Calculated properties

zinc-blende GeSi (F-43m), Cr on Ge's site, ordered model, neutral, 2 unpaired electrons, 1e20 defects/cm³, 300 K, relaxation-time approximation / PBEsol (partly with r²SCAN force constants) + T-matrix and Boltzmann transport (remark: the same calculation in r2SCAN missed its lab check; leaves out scattering by the defect's spin or reorientation; from a small supercell, whose images affect the defect strongly; the real, disordered material conducts heat much less well) / frequency up to which the spectral thermal conductivity integrates to 50% of κ_lat: 1.4 THz / phonon mean-free-path threshold below which 50% of heat conduction occurs: 680 nm
rutile germanium(IV) oxide (P42/mnm, tetragonal), Si-for-Ge substitution (Si(Ge)), BTE-RTA at 300 K, neutral defect density of 1e20 cm^-3 / r²SCAN + T-matrix and Boltzmann transport (remark: this method missed its lab check) / frequency up to which the spectral thermal conductivity integrates to 50% of κ_lat: 3.9 THz / phonon mean-free-path threshold below which 50% of heat conduction occurs: 75 nm
wurtzite BeO (P63mc), P on O's site, neutral, 1 unpaired electron, 1e20 defects/cm³, 300 K, relaxation-time approximation / r²SCAN + T-matrix and Boltzmann transport (remark: this method missed its lab check; leaves out scattering by the defect's spin or reorientation; the change in the bonds probably reaches beyond the atoms calculated) / frequency up to which the spectral thermal conductivity integrates to 50% of κ_lat: 10 THz / phonon mean-free-path threshold below which 50% of heat conduction occurs: 37 nm
α-gallium mononitride, B-for-Ga substitution (B(Ga)), BTE-RTA at 300 K, neutral defect density of 1e20 cm^-3 / PBEsol (partly with r²SCAN force constants) + T-matrix and Boltzmann transport (remark: the same calculation in r2SCAN missed its lab check; from a small supercell, whose images affect the defect strongly) / frequency up to which the spectral thermal conductivity integrates to 50% of κ_lat: 2.4 THz / phonon mean-free-path threshold below which 50% of heat conduction occurs: 670 nm
3C-carborundum (F-43m, cubic), La-for-C substitution (La(C)), 1E20 defects/cm3 of charge +3, La relaxes away from the ideal site, no phonon scattering by carriers, single-mode RTA, 300 K / PBEsol (partly with r²SCAN force constants) + T-matrix and Boltzmann transport (remark: the same calculation in r2SCAN missed its lab check on dopants that give free carriers; the defect's scattering is probably a little low; may not be converged in the phonon mesh; from a small supercell, whose images affect the defect strongly) / frequency up to which the spectral thermal conductivity integrates to 50% of κ_lat: 1.8 THz / phonon mean-free-path threshold below which 50% of heat conduction occurs: 1500 nm
ZnInGaO4 (R3m), ordered model, 300 K, relaxation-time approximation / r²SCAN + Boltzmann transport (3- and 4-phonon and isotope scattering) (remark: the real, disordered material conducts heat much less well) / frequency up to which the spectral thermal conductivity integrates to 10% of κ_lat: 0.46 THz / frequency up to which the spectral thermal conductivity integrates to 50% of κ_lat: 1.8 THz / frequency up to which the spectral thermal conductivity integrates to 90% of κ_lat: 5.0 THz
rutile SnO2 (P42/mnm), N on O's site, neutral, 1 unpaired electron, 1e20 defects/cm³, 300 K, relaxation-time approximation / HSE06 (partly with r²SCAN force constants) + T-matrix and Boltzmann transport (remark: the same calculation in r2SCAN missed its lab check; leaves out scattering by the defect's spin or reorientation) / frequency up to which the spectral thermal conductivity integrates to 50% of κ_lat: 3.0 THz / phonon mean-free-path threshold below which 50% of heat conduction occurs: 82 nm
β-Si3N4 (P63/m), C on N's site, 2c (on the threefold axis) N site, charge -1, no free-carrier scattering, 1e20 defects/cm³, 300 K, relaxation-time approximation / HSE06 (partly with r²SCAN force constants) + T-matrix and Boltzmann transport (remark: the same calculation in r2SCAN missed its lab check on dopants that give free carriers; the defect's scattering is probably a little low; the change in the bonds probably reaches beyond the atoms calculated; this method makes the pure crystal's conductivity far too high) / frequency up to which the spectral thermal conductivity integrates to 50% of κ_lat: 4.7 THz / phonon mean-free-path threshold below which 50% of heat conduction occurs: 280 nm
zinc-blende gallium monoarsenide, P-for-Ga substitution (P(Ga)), BTE-RTA at 300 K, neutral defect density of 1e20 cm^-3 / PBEsol (partly with r²SCAN force constants) + T-matrix and Boltzmann transport (remark: the same calculation in r2SCAN missed its lab check; from a small supercell, whose images affect the defect strongly; the force constants are rough) / frequency up to which the spectral thermal conductivity integrates to 50% of κ_lat: 2.1 THz / phonon mean-free-path threshold below which 50% of heat conduction occurs: 64 nm
zinc-blende boron monoarsenide, C-for-B substitution (C(B)), +1 charge state, 1 × 10²⁰ defects per cm³, at 300 K within the relaxation time approximation, excluding scattering by free carriers / PBEsol (partly with r²SCAN force constants) + T-matrix and Boltzmann transport (remark: the same calculation in r2SCAN missed its lab check on dopants that give free carriers) / frequency up to which the spectral thermal conductivity integrates to 50% of κ_lat: 5.0 THz / phonon mean-free-path threshold below which 50% of heat conduction occurs: 500 nm
carbon (Fd-3m, cubic), Al at an interstitial site (Al(i)), -1 charge state, 1 × 10²⁰ defects per cm³, at 300 K within the relaxation time approximation, excluding scattering by free carriers / HSE06 (partly with r²SCAN force constants) + T-matrix and Boltzmann transport (remark: the same calculation in r2SCAN missed its lab check on dopants that give free carriers; from a small supercell, whose images affect the defect strongly) / frequency up to which the spectral thermal conductivity integrates to 50% of κ_lat: 3.8 THz / phonon mean-free-path threshold below which 50% of heat conduction occurs: 3100 nm
diamond cubic elemental silicon (Fd-3m, cubic), substitutional Y impurity (Y(Si)), 1E20 defects/cm3 of charge -1, Y relaxes away from the ideal site, no phonon scattering by carriers, single-mode RTA, 300 K / r²SCAN + T-matrix and Boltzmann transport (remark: this method missed its lab check on dopants that give free carriers; rough, as an atom is too loosely held to be harmonic) / frequency up to which the spectral thermal conductivity integrates to 50% of κ_lat: 2.9 THz / phonon mean-free-path threshold below which 50% of heat conduction occurs: 54 nm